* Ni3Al4(001) slab (C2/m, No. 12), 13.6-Å-thick slab: DFT (PBE) electronic density of states near the Fermi level (within about 0.2 eV) 0.505 states/eV per atom
* CdI2-type platinum diselenide: r2SCAN meta-GGA electronic density of states near the Fermi level (within about 0.2 eV) 0.191 states/eV per atom
* Ti2CN(11-20) slab (R-3m, No. 166), 4.5-Å-thick slab: r2SCAN meta-GGA (remark: doubtful: the k-mesh, or the interpolation on it, may be too coarse) electronic density of states near the Fermi level (within about 0.2 eV) 0.395 states/eV per atom
* Ta3Ge5Si(001) slab (C2, No. 5), 6.8-Å-thick slab: DFT (PBE) electronic density of states near the Fermi level (within about 0.2 eV) 0.679 states/eV per atom
* Mo2Ga5(100) slab (P4/mbm, No. 127), 4.6-Å-thick slab: DFT-LDA electronic density of states near the Fermi level (within about 0.2 eV) 0.467 states/eV per atom
* CuBiOTe(100) slab (P4/nmm, No. 129), 4.0-Å-thick slab: DFT (PBEsol) electronic density of states near the Fermi level (within about 0.2 eV) 0.132 states/eV per atom
* TiWRuCu(110) slab (P4mm, No. 99), 8.8-Å-thick slab: DFT (PBEsol) electronic density of states near the Fermi level (within about 0.2 eV) 0.870 states/eV per atom
* CoNiSi2, slab model of the (110) surface, approximately 9 Å in thickness, {110}-oriented in the parent tetragonal frame, copper in place of the outermost cobalt: DFT (PBEsol) electronic density of states near the Fermi level (within about 0.2 eV) 0.303 states/eV per atom
* nickel monosilicide(100) slab (Pmmn, No. 59), 17.7-Å-thick slab: r²SCAN+rVV10 electronic density of states near the Fermi level (within about 0.2 eV) 0.285 states/eV per atom
* L21 TiFe2Sn(110) slab, 8.4-Å-thick slab: DFT (PBEsol) (remark: doubtful) electronic density of states near the Fermi level (within about 0.2 eV) 1.114 states/eV per atom
* PtPdGeSi (P21/m): RPBE electronic density of states near the Fermi level (within about 0.2 eV) 0.277 states/eV per atom
* CuPt-ordered Ga2AsSb (R3m): DFT-LDA (remark: doubtful) electronic density of states near the Fermi level (within about 0.2 eV) 0.038 states/eV per atom
* α-cobalt(0001) slab (P6_3/mmc, No. 194), 5.9-Å-thick slab: DFT (PBEsol) electronic density of states near the Fermi level (within about 0.2 eV) 1.177 states/eV per atom, spin polarisation of the electronic states near the Fermi level -73.77 %, maximum local spin moment 1.652 μ_B
* 6R-CaSi2 (R-3m), (11-20) surface, 9.7 Å film: PBE+D3 electronic density of states near the Fermi level (within about 0.2 eV) 0.338 states/eV per atom
* titanium phosphide(11-20) slab (P6_3/mmc, No. 194), 5.2-Å-thick slab: DFT (PBEsol) electronic density of states near the Fermi level (within about 0.2 eV) 0.592 states/eV per atom
* MoReSe4 (Cm, No. 8): r²SCAN+rVV10 electronic density of states near the Fermi level (within about 0.2 eV) 0.396 states/eV per atom
* fluorite-type PtSn2 (Fm-3m), (111) surface, 3.7 Å film: AM05 electronic density of states near the Fermi level (within about 0.2 eV) 0.712 states/eV per atom
* ZrMoN2(11-20) slab (P-6m2, No. 187), 7.4-Å-thick slab: DFT (PBEsol) electronic density of states near the Fermi level (within about 0.2 eV) 0.715 states/eV per atom
* L12 TiZn3(111) slab, 8.9-Å-thick slab: revPBE electronic density of states near the Fermi level (within about 0.2 eV) 0.905 states/eV per atom
* Ru3Sb(111) slab (Pm-3m, No. 221), 6.8-Å-thick slab: r2SCAN meta-GGA electronic density of states near the Fermi level (within about 0.2 eV) 1.510 states/eV per atom
* AuCuSn2, slab model of the (10-10) surface, about 7 Å thick, with bismuth in place of the outermost tin: revPBE (remark: doubtful) electronic density of states near the Fermi level (within about 0.2 eV) 0.342 states/eV per atom
* CuSnO2 (P4mm, No. 99), 2D sheet, thickness of 3 layers: PBE+D3(BJ) (remark: doubtful) electronic density of states near the Fermi level (within about 0.2 eV) 0.348 states/eV per atom
* MnCo2Ni(110) slab (Pmm2, No. 25), 4.1-Å-thick slab: DFT (PBE) electronic density of states near the Fermi level (within about 0.2 eV) 1.234 states/eV per atom, spin polarisation of the electronic states near the Fermi level -62.53 %, maximum local spin moment 3.496 μ_B
* Ru5Pt(010) slab (Pmmn, No. 59), 19.3-Å-thick slab: r2SCAN meta-GGA electronic density of states near the Fermi level (within about 0.2 eV) 1.033 states/eV per atom
* tungsten, slab model of the (110) surface, about 9 Å thick, with indium in place of the outermost tungsten: DFT-LDA electronic density of states near the Fermi level (within about 0.2 eV) 0.813 states/eV per atom
* rutile vanadium dioxide(100) slab (P4_2/mnm, No. 136), 9.1-Å-thick slab: r2SCAN meta-GGA electronic density of states near the Fermi level (within about 0.2 eV) 0.369 states/eV per atom, spin polarisation of the electronic states near the Fermi level 100 %, maximum local spin moment 1.455 μ_B
* AuCu3-type LaPd3(111) slab, 12.2-Å-thick slab: DFT-LDA electronic density of states near the Fermi level (within about 0.2 eV) 0.333 states/eV per atom
* WVO4(010) slab (Cmmm, No. 65), 10.1-Å-thick slab: DFT (PBE) electronic density of states near the Fermi level (within about 0.2 eV) 0.555 states/eV per atom
* AuAlTe2 (R3m), (11-20) surface, 6.7 Å film: revPBE+D3(BJ) electronic density of states near the Fermi level (within about 0.2 eV) 0.279 states/eV per atom
* WMo3 (Cmmm): DFT-LDA electronic density of states near the Fermi level (within about 0.2 eV) 0.613 states/eV per atom, mean magnitude of the group velocity on the Fermi surface 7.171 10⁵ m/s
* LaIrP(110) slab (I4_1md, No. 109), 4.4-Å-thick slab: r2SCAN meta-GGA electronic density of states near the Fermi level (within about 0.2 eV) 0.564 states/eV per atom
* MnP-type CrP (Pnma), (001) surface, 11.9 Å film: r2SCAN meta-GGA electronic density of states near the Fermi level (within about 0.2 eV) 0.514 states/eV per atom, spin polarisation of the electronic states near the Fermi level 16.52 %, maximum local spin moment 2.519 μ_B